| Formula | Space group | System | Method | Remark | Result |
|---|---|---|---|---|---|
| aqueous cleavage of the Si-O bond of Si(OSiH3)2(OH)-OSiH3 (a cluster model of SiO2) by water (helped by NH4⁺) | - | 3 additional explicit H₂O, etchant at 1 mol L⁻¹, associative reaction path | r²SCAN-D4/SMD//B3LYP-D4 | this method missed its lab check; the change with temperature is unreliable | log10 of the Eyring rate per bond in s⁻¹ (80 °C, 1 mol/L of etchant) -0.6 |
| ZrSi2 | Cmcm | interstitial N | r²SCAN + defect scattering theory | not checked against measurements; another form has nearly the same energy | residual resistivity in the dilute limit (averaged over directions) 35.2 μΩ cm per at.%; residual resistivity in the dilute limit (along a) 37.2 μΩ cm per at.%; residual resistivity in the dilute limit (along b) 52.5 μΩ cm per at.%; residual resistivity in the dilute limit (along c) 15.9 μΩ cm per at.% |
| hydroxylated α-Al₂O₃(0001) (15.3 bridging OH/nm²) | - | band of the O-H stretch of OH bonded to Mo (one mode per cell) at the reacting site after the step O-MoF5* + H2O → O-MoF4(OH)* + HF (earlier: MoF6 binds at O-H and loses F as HF), A_cell = 1.4 nm² | r²SCAN+rVV10 | the product may have lower forms | mean length of the stretching bonds 0.966 Å; Cartesian force constant between the bond's two atoms (along the bond) 48.2 eV/Å² |
| zinc-blende gallium arsenide | - | point defect F(As), defect charge +2, F in a relaxed off-site position, scattering by free carriers excluded, 1e20 defects per cm³ | PBEsol (partly with r²SCAN force constants) + T-matrix and Boltzmann transport | the same calculation in r2SCAN missed its lab check on dopants that give free carriers; the defect's scattering is probably a little low | reduction of the lattice thermal conductivity at 300 K 58 %; added thermal resistivity at 300 K 39 m K/kW |
| lone In ad-atom on Ru(0001) | - | - | transition-state theory on r²SCAN+rVV10 | this method missed its lab check on barriers; the program warned about an electronic state; only a scale, as the barrier is under 3 kT | rate per path of hopping in the easiest direction (100 °C) 9.6e+10 s⁻¹; rate per path of hopping in the easiest direction (250 °C) 2e+11 s⁻¹; rate per path of hopping in the easiest direction (400 °C) 3.1e+11 s⁻¹ |
| reaction Ru(cyclo[CCHCHCHCH])(Cp)* → Ru(Cp)* + cyclo[CCHCHCHCH]* on Ru/Si-terminated CsCl-type RuSi(110) | - | - | rev-vdW-DF2 | this method puts whole depositions too far uphill | reaction energy (each species adsorbed separately) 0.43 eV |
| hydroxylated α-quartz SiO₂(0001) (9.7 geminal silanols/nm²) | - | etch step (*O)2SiF2 + HBr(g) → (*O)SiBrF2 + *OH (HBr breaking the Si-O back bond), 1.44 nm² slab model | RPBE//r²SCAN+rVV10 | not checked against measurements | adsorption energy before reaction (negative if bound) -0.13 eV; reaction energy (from the separated reactants to the product) 1.21 eV; reaction energy (from the separated reactants to the product, at the best site found) 0.75 eV |
| bare Si(100), with buckled dimers (p(2×2)) | - | Si atom (bonded to 2 F, and to 2 Si of the surface) of intact adsorbed SiF2, coverage 0.85 per nm² | PBEsol ΔSCF on r²SCAN+rVV10 geometries | its lab check passed, but had no case like this | core-level Si 2p3/2 binding energy (from the vacuum level of the adsorbate-free surface, calibrated to one measured line) 106.43 eV; core-level Si 2p3/2 binding-energy shift (relative to the substrate's own line) 2.09 eV |
| CF₄ on clean GaN(101̄0) | - | molecular adsorption, coverage 1.01 nm⁻² | ωB97M-V//r²SCAN+rVV10 | not checked against measurements | adsorption energy (negative if bound) -0.32 eV |
| clean TiN (100) facet | - | RuO4 adsorbed on a full inhibitor layer of HCOOH (bound by HCOOH → CHO2* + ½ H2; 5.6 per nm²), less one molecule per cell,, slab cell with a surface area of 1.78 nm² | transition-state theory on optB88-vdW//r²SCAN+rVV10 | not checked against measurements; with estimated vibrations | Arrhenius activation energy of molecular desorption (250 °C) 4.15 eV; log10 of the rate constant of molecular desorption in s⁻¹ (150 °C) -31.6; log10 of the rate constant of molecular desorption in s⁻¹ (250 °C) -22.2; log10 of the rate constant of molecular desorption in s⁻¹ (350 °C) -15.8 |
| carbon | Fd3̄m | ordered substitutional alloy with Ga occupying 1/16 of the C sites, charge-neutral C₁₅Ga cell with F4̄3m symmetry, sheared on the (111) plane in the [112̄] direction, remaining stresses relaxed to zero | DFT-r2SCAN | - | strain normal to the plane (at 1.4% shear strain) 0.0 %; strain normal to the plane (at 3.5% shear strain) 0.0 %; strain normal to the plane (at 7% shear strain) 0.0 %; strain normal to the plane (at 10.5% shear strain) 0.1 %; strain normal to the plane (at 14% shear strain) 0.3 %; strain normal to the plane (at 17.5% shear strain) 0.6 % |
| clean (111) facet of Pt | - | reaction BuPO3H2 → C4H10O3P* + H* (by C-H scission; BuPO3H2 = butylphosphonic acid), slab cell with a surface area of 1.07 nm² | RPBE//r²SCAN+rVV10 | r2SCAN+rVV10 missed its lab check on barriers; its electronic state is in doubt | activation barrier (from the adsorbed state) 1.22 eV; transition-state energy (relative to the separated reactants) 1.52 eV |
| nitrogen vacancy in an O-excess (5.2 nm⁻²) stack of amorphous Al₂O₃ between TiN(001) electrodes | - | at a depth of 4.3 Å into the electrode from interface 1, bonded to 6 Ti, 8.6×10¹³ cm⁻² | DFT-r2SCAN | one site in one model; only its sign was checked against measurements | shift of the electron barrier (positive if the effective work function rises) -0.02 eV |
| NH₃* decomposition to NH₂* and H* on the (111) face of rhodium carrying 1.3 acetylacetonate groups per square nanometer | - | 1.57 nm² cell, acac: acetylacetonate | r²SCAN+rVV10//rev-vdW-DF2 | the same calculation in rev-vdW-DF2 missed its lab check on clean surfaces' barriers; the slab's lower magnetic state isn't used | activation barrier from the adsorbed reactant 1.47 eV; reverse activation barrier from the separately adsorbed products 1.27 eV |
| H2O adsorbed on bare hexagonal La2O3(0001) | - | coverage 0.83 per nm², intact | RPA@PBEsol//r²SCAN+rVV10 | not checked against measurements | adsorption energy (negative if bound) -0.57 eV |
| a-InGaZnO (In:Ga:Zn = 3:2:1) | - | Zn atom (bonded to 5 O; to 4 O without the defect; 4.00 Å from the defect) at an O vacancy holding one H (charge -1; as H on metal; the missing O was bonded to 2 In and 2 Ga; nearest metals In at 2.0 Å, In at 2.3 Å, Ga at 2.3 Å, Ga at 2.3 Å and In at 2.9 Å) | DFT-r2SCAN | such values missed their lab check; a learned potential made the glass; it may ionize in a larger cell; metals trap two of the electrons, and in HSE06 such forms are almost never as stable as charge +1 | quadrupole coupling C_Q of ⁶⁷Zn 21.0 MHz; field-gradient asymmetry η 0.84 |